1. AbA-BcB-AbA-BcB-stacked 4-layer MoSe2, sites lettered from the bottom, anions in capitals, in an applied vertical field D/ε0, positive upward, atoms held fixed, steps are vacuum above minus below, without the applied field's own drop: r2SCAN+rVV10 (remark: not checked against measurements) potential step ΔV under a vertical field of 2 V/nm 4421.5 mV
2. a 4-layer stack of MoS2 in AbA BcB AbA BcB stacking, sites lettered from the bottom, anions in capitals, in an applied vertical field D/ε0, positive upward, atoms held fixed, steps are vacuum above minus below, without the applied field's own drop: rev-vdW-DF2 (remark: not checked against measurements) potential step ΔV under a vertical field of 2 V/nm 4122.9 mV
3. bilayer HfS2 (antiparallel, AbC AcB stacking), sites lettered from the bottom, anions in capitals, in an applied vertical field D/ε0, positive upward, atoms held fixed, steps are vacuum above minus below, without the applied field's own drop: LDA (remark: not checked against measurements) potential step ΔV under a vertical field of 2 V/nm 1978.1 mV
4. 3-layer stack of BN in Ab Ca Ab stacking, sites lettered from the bottom, anions in capitals, in an applied vertical field D/ε0, positive upward, atoms held fixed, steps are vacuum above minus below, without the applied field's own drop: r2SCAN+rVV10 (remark: not checked against measurements) potential step ΔV under a vertical field of 2 V/nm 1235.0 mV